Crystal, Symmetry, Functional, Result
ScRh3Si2, Imma, r2SCAN meta-GGA, real part of the relative permittivity at 633 nm 2.2; imaginary part of the relative permittivity at 633 nm 24
Cs₂Sb, Pnma, r2SCAN+rVV10, number of 5p electrons per cesium atom in filled states 6.0; barycentre of the filled part of the Cs 5p band referenced to the valence band edge E_v -10.03 eV; number of 5s electrons per antimony atom in filled states 1.8; barycentre of the filled part of the Sb 5s band referenced to the valence band edge E_v -7.87 eV; number of 5p electrons per antimony atom in filled states 4.4; barycentre of the filled part of the Sb 5p band referenced to the valence band edge E_v -1.06 eV
Ba₂NbN₃, Cmce, r2SCAN meta-GGA, ⟨q_Bader⟩(Ba) 1.42 e; ⟨q_Bader⟩(Nb) 2.19 e; ⟨q_Bader⟩(N) -1.68 e
GaMo3S6, Imm2, r2SCAN meta-GGA, number of 4s electrons per gallium atom in filled states 1.0; barycentre of the filled part of the Ga 4s band referenced to the valence band edge E_v -8.77 eV; number of 4p electrons per gallium atom in filled states 1.7; number of 4d electrons per molybdenum atom in filled states 5.1; barycentre of the filled part of the Mo 4d band referenced to the valence band edge E_v -2.80 eV; number of 3p electrons per sulfur atom in filled states 4.4